First-principles data

Formula  Space group  Functional  Remark  Top optical phonon [cm-1]
BaVNiP₂  #119  MACE-MPA-0 (machine-learned potential)  without LO-TO splitting  301
NiCu₂Al₂  #8  PBEsol  without LO-TO splitting  383
Ti₃Fe₂Al  #123  PET-OMat-S (machine-learned potential)  without LO-TO splitting  339
BaGaAl  #129  PBEsol  without LO-TO splitting  266